Formula	Case	Theory	Formation energy with the Fermi level at midgap [eV]
beta-Al2Ca3N4	Al_i, in the growth that favours it most	r2SCAN with HSE06 band edges	3.24